First-principles data

| Formula | Symmetry | System | Theory | Remark | E_form [eV atom⁻¹] |
|---|---|---|---|---|---|
| Co2PdSe4 | P-1, #2 | P-1 order | MACE-MPA-0 (machine-learned potential) | - | -0.27 |
| MgZnO2 | P3m1 | - | r²SCAN+D3(BJ) | doubtful: it includes the strain energy of another functional's geometry | -2.32 |